r2SCAN molecular dynamics gives the recoil ejection of Al from the surface of pristine AlN(10-10) (22.91 eV recoil of an Al lying 0.21 Å below the topmost atom (3 Al-N bonds to the surface) at 50° to the outward normal, random open azimuth, 0.93 nm² supercell, 0 K, one trajectory) an atomic-sphere-projected spin magnetic moment of the aluminum at 6.52 fs into the trajectory of 0.00 μ_B, an atomic-sphere-projected spin magnetic moment of the aluminum at 12.84 fs into the trajectory of 0.15 μ_B, an atomic-sphere-projected spin magnetic moment of the aluminum at 19.57 fs into the trajectory of 0.20 μ_B, an atomic-sphere-projected spin magnetic moment of the aluminum at 27.65 fs into the trajectory of 0.08 μ_B, an atomic-sphere-projected spin magnetic moment of the aluminum at 36.16 fs into the trajectory of 0.00 μ_B and an atomic-sphere-projected spin magnetic moment of the aluminum at 46.05 fs into the trajectory of 0.00 μ_B.